Calculated properties

r²SCAN molecular dynamics gives one impact of a neutral 25 eV He atom on H-passivated 2×1 Si(100) surface with each dimer atom capped by a single H (incident along the normal, on a line that passes 1.92 Å from Si 1.2 Å below the top and 0.14 Å from Si 2.5 Å below the top, slab at 0 K, depths below the host's highest atom, negative above it) (remark: the pseudopotentials make the closest collision's repulsion too low; one trajectory, not a mean) a projectile depth after 0.4 fs of -2.32 Å, a projectile depth after 2.2 fs of -1.67 Å, a projectile depth after 4.1 fs of -1.02 Å, a projectile depth after 6 fs of -0.37 Å, a projectile depth after 7.9 fs of 0.28 Å and a projectile depth after 9.9 fs of 0.93 Å.

r²SCAN molecular dynamics gives one impact of a neutral 50 eV Ar atom on pristine (-111) facet of m-HfO2 (normal incidence, impact parameters 0.83 Å to O (1.0 Å deep) and 1.46 Å to Hf (1.5 Å deep), slab at 0 K, depth measured from the topmost host atom, positive inward) (remark: one trajectory, not a mean) a projectile depth after 0.8 fs of -2.77 Å, a projectile depth after 5 fs of -2.12 Å, a projectile depth after 9.2 fs of -1.47 Å, a projectile depth after 13.4 fs of -0.82 Å, a projectile depth after 17.9 fs of -0.18 Å and a projectile depth after 23.4 fs of 0.44 Å.

r²SCAN molecular dynamics gives one impact of a neutral 8 eV He atom on clean W(100) (normally incident, aimed 1.08 Å from a top-layer W atom and 1.44 Å from one 1.5 Å deep, substrate temperature 0 K, depths relative to the highest substrate atom, negative above it) (remark: one trajectory, not a mean) a projectile depth after 23.5 fs of -0.29 Å, a projectile depth after 34.1 fs of -0.76 Å, a projectile depth after 38.4 fs of -1.41 Å, a projectile depth after 42 fs of -2.05 Å and a projectile depth after 49 fs of -3.33 Å.

r²SCAN molecular dynamics predicts that one impact of a neutral 6.8 eV Xe atom on clean Pt(111) (target at 0 K, bombarded at 30° to the normal, line of incidence 1.11 and 1.77 Å from two Pt atoms in the top surface plane, depth zero at the highest host atom, negative on the vacuum side) (remark: one trajectory, not a mean) has a projectile depth after 1.3 fs of -4.45 Å, a projectile depth after 24 fs of -3.82 Å, a projectile depth after 44.4 fs of -3.26 Å, a projectile depth after 65 fs of -2.69 Å, a projectile depth after 86.3 fs of -2.14 Å and a projectile depth after 117.8 fs of -1.61 Å.

r²SCAN molecular dynamics predicts that one impact of a neutral 15 eV Ar atom on structurally reorganized variant of NH2- and NH-bearing amorphous Si3N4 (incident along the normal, aimed at a point 0.1 Å from the middle of the widest gap between the top atoms, on a line that passes 1.87 Å from H 2.1 Å below the top and 0.54 Å from N 3.1 Å below the top, slab at 0 K, depths below the host's highest atom, negative above it) (remark: one trajectory, not a mean; a learned potential made the glass) has a projectile depth after 63.9 fs of 2.48 Å, a projectile depth after 91.5 fs of 2.69 Å, a projectile depth after 172.5 fs of 1.57 Å, a projectile depth after 222 fs of 0.42 Å, a projectile depth after 272.6 fs of -0.82 Å and a projectile depth after 337.5 fs of -2.53 Å.